Calculated properties

MgNi$_2$Si$_2$ [Cmcm, orthorhombic], (001) surface; RPBE; RPBE adsorption energy of C 2.891 eV; E$_{ads}$ of CH$_3$ (RPBE) 0.53 eV; ΔE_C* − ΔE_CH$_3$* from RPBE 2.36 eV
MoSi2-type Zr$_2$Pd, (110) surface; RPBE; RPBE adsorption energy of C 0.15 eV